Simulation summary

| Formula | Space group | Case | Theory | Result |
|---|---|---|---|---|
| Zr3GeO8 | I-42m, No. 121 | - | r2SCAN | formation energy -3.27 eV/atom |
| WCr2 intermetallic | Fd-3m, No. 227 | (311) surface plane, NM calculation | r2SCAN | work function 4.59 eV |